Simulation summary

Crystal	Space group	System	Method	Remark	Maximum local spin moment [μ_B]
Ni2PtF8	-	(001) film, about 8 Å thick (on the ordered crystal's own axes)	DFT-r2SCAN	not the ground state	1.727
ZnWO4	P2/c	Re substituting for W, 1 in 4	DFT-PBEsol	doubtful: differences from other cells or methods may come from unequal k-meshes, smearings or other settings	0.394
PbCl2-type europium(II) chloride(0 1 0) slab	-	6.6 Å thick	DFT-HSE06	-	6.932
FeRhNi<sub>6</sub>	No. 187	-	DFT-HSE06	-	3.457
MgMoF<sub>6</sub>	No. 12	-	rVV10	-	1.253
CsScMnBr<sub>6</sub>(11-20) slab	No. 149	3.4 Å thick	DFT-r2SCAN	-	4.441
NdTeCl	-	slab model of the (001) surface, ≈8 Å thick, Te → S substitution at the outermost Te sites	DFT-PBEsol	-	3.041
MgFePO5	P1	-	DFT-PBEsol	doubtful: it relaxed to a cell whose proportions differ from the given one's by over 8%	3.484
K<sub>3</sub>CrH<sub>6</sub>(1 1 0) slab	No. 225	5.9 Å thick	DFT-PBEsol	-	2.215
SrV<sub>2</sub>O<sub>5</sub>	No. 59	-	vdW-DF2	-	0.891
Cs<sub>2</sub>IrOCl<sub>5</sub>(0 0 1) slab	No. 63	4.3 Å thick	DFT (LDA)	-	0.923
BaFe<sub>2</sub>Se<sub>4</sub>(1 0 0) slab	No. 87	11.5 Å thick	sX-LDA	-	4.268
AuCrTe<sub>2</sub>(11-20) slab	No. 166	9.9 Å thick	HSE12s	-	3.787
karelianite (vanadium(III) oxide)	-	(10-11) facet, 4.0 Å thick	DFT-HSE06	-	1.739
Mn<sub>2</sub>AgSnSe<sub>4</sub>	No. 121	-	DFT-HSE06	-	4.347
CsCrSe<sub>2</sub>(11-20) slab	No. 166	3.9 Å thick	HISS	-	3.223